Simulation summary

Calculations on Ti3Pt intermetallic in Pm-3n with HSE06 (remark: doubtful: it includes the strain energy of another functional's geometry) yield an E_f of -0.7 eV atom⁻¹.
Calculations on MgZnC in F-43m (1 + 1 superlattice) with PBEsol+D3 yield a hole conductivity effective mass (directional harmonic mean) of 0.197 m0, a Voigt–Reuss–Hill shear modulus of 91.59 GPa, a Hill-averaged Young's modulus of 223.5 GPa, a maximum zone-centre phonon frequency ω_max of the modelled cell of 442.1 cm^-1, a Poisson's ratio from the Hill-averaged bulk and shear moduli of 0.220 and a polycrystalline longitudinal sound velocity of 7.346 km/s.